With PET-MAD-S 1.6+D3(BJ) (machine-learned potential), we obtain for In<sub>2</sub>S<sub>2</sub>Se (R-3m) (remark: without LO-TO splitting) an ω<sub>max</sub>(Γ) of 289 cm⁻¹.

Calculations on AgH2OCl (Pmma) with r²SCAN yield a volume of 13.8 Å^3/atom.

Calculations on Mn<sub>2</sub>Ni<sub>2</sub>PdCu (I4mm) with r²SCAN yield a mass per unit volume of 8.596 g/cc, an average nearest-neighbor distance of 2.523 Å, an a of 4.213 Å and a unit-cell parameter c of 17.29 Å.

With r²SCAN, we obtain for GaAlBSb<sub>3</sub> (Cm) a polycrystalline transverse sound velocity of 2.887 km/s and a Debye temperature derived from elastic moduli of 324.9 K.

Calculations on ZrInAl2 (P4/mmm) with LDA (remark: without LO-TO splitting) yield an ω<sub>max</sub>(Γ) of 300 cm⁻¹.

With HSE06, we obtain for Ti<sub>6</sub>C<sub>2</sub>O (P4<sub>2</sub>/mnm) an E<sub>f</sub> of -1.18 eV per atom.

With PBEsol, we obtain for RbYBiH (R3m) (using the RbInBiH cell parameters) (remark: doubtful) a harmonic average of the effective mass of holes over crystal directions of 1.805 m_0.

With r²SCAN, we obtain for W<sub>3</sub>Co<sub>2</sub>Cu<sub>3</sub> (P-62m) a volume of 13.3 Å^3/atom.